Calculated properties

Calculations on hexagonal MoP (+1% equibiaxial strain in (10$\bar{1}$0)) with DFT (PBE) yield a wavenumber of the lowest-lying optical phonon at the Brillouin zone centre (negative if imaginary) of 381.3 cm-1.
Calculations on tetragonal Cd$_2$Rh [P4/mmm, #123] with DFT (PBEsol) yield a wavenumber of the lowest-lying optical phonon at the Brillouin zone centre (negative if imaginary) of 81.42 cm-1.
With SevenNet-0 (machine-learned potential), we obtain for orthorhombic PbHfSiGeO$_8$ [Imm2, #44] a wavenumber of the lowest-lying optical phonon at the Brillouin zone centre (negative if imaginary) of 49.44 cm-1.
Calculations on monoclinic SnGeSi$_{10}$ [Cm, #8] with PET-OMat-S (machine-learned potential) yield a wavenumber of the lowest-lying optical phonon at the Brillouin zone centre (negative if imaginary) of 58.24 cm-1.